DFT results

KGeBr3 (Pna21); r2SCAN+rVV10; enthalpy of formation: -1.16 eV atom⁻¹
tetragonal Rb<sub>2</sub>NbO<sub>3</sub>F (I4mm); r²SCAN; enthalpy of formation: -2.78 eV atom⁻¹
tetragonal Li<sub>4</sub>Ru (I4/m); r²SCAN; enthalpy of formation: 0.34 eV atom⁻¹
Zr6PbBi (Pm-3); GGA-PBEsol; enthalpy of formation: -0.26 eV atom⁻¹
tetragonal Li<sub>2</sub>(BH<sub>4</sub>)Cl (I4<sub>1</sub>/a); rev-vdW-DF2; enthalpy of formation: -0.73 eV atom⁻¹
hexagonal Au<sub>2</sub>TlSb (P-6m2); r²SCAN; enthalpy of formation: -0.03 eV atom⁻¹
Y2PdAu (Fm-3m); GGA-PBE; enthalpy of formation: -0.87 eV atom⁻¹
Tm4IrHg2Cd (P4/mmm); r²SCAN; enthalpy of formation: -0.64 eV atom⁻¹